DFT results

compound, system, method, remark, energy barrier from the initial state to the transition state [eV], E_TS − E_FS [eV]
Si dangling bond bonded to two O atoms and one Si atom near the interface between SiO2 and Si(110), "1.4 Å into the amorphous SiO2 from interface 1, total charge 0, reaction: Si-Cl + H2O → Si-OH + HCl", RPBE, one path at one site in one model; a higher saddle may be missing; not checked against measurements, 0.92, 1.02